Computed values

| Compound | Case | Method | Remark | Arrhenius activation energy of molecular desorption at 250 °C [eV] | lg(k_des/s⁻¹), molecular desorption, T = 150 °C | lg(k_des/s⁻¹), molecular desorption, T = 250 °C | lg(k_des/s⁻¹), molecular desorption, T = 350 °C |
|---|---|---|---|---|---|---|---|
| a-HfO₂ with a surface OH coverage of 6.7 per nm² | tetrakis(dimethylamido)hafnium adsorbed on a full inhibitor layer of butyltrihydroxysilane (bound by Si(nBu)(OH)3 + OH* → SiC4H11O3* + H2O; 4.2 per nm²), less one molecule per cell,, 1.19 nm² cell | transition-state theory on ωB97M-V//r2SCAN+rVV10 | not checked against measurements; one patch of a glass that a learned potential made; the reference layer relaxed to a lower form; with estimated vibrations | 0.94 | 7.9 | 10.1 | 11.5 |